RuNiSe$_{4}$ [P2$_{1}$/c] by r2SCAN meta-GGA -> density 7.12 g/cm³, E$_{compound}$ − E$_{competing}$ phases 11 meV per atom, cohesive energy per atom 3.92 eV atom⁻¹
Al$_{3}$Ni$_{6}$Si [R3m] by r2SCAN meta-GGA -> density 6.83 g/cm³, E$_{compound}$ − E$_{competing}$ phases 57 meV per atom, cohesive energy per atom 4.87 eV atom⁻¹, DOS(E$_{F}$) 0.50 per eV per atom